With DFT-HSE06, we obtain for intermetallic YIr [No. 194] (on the lattice of LaIr) a theoretical band gap Eg of 0.00 eV.
Calculations on the calcium gold phosphide Ca2AuP [No. 225] (on the lattice of Ba2AuP) with DFT (LDA) (remark: doubtful: the gap is so narrow that the bands may be crossed or inverted) yield a theoretical band gap Eg of 0.11 eV.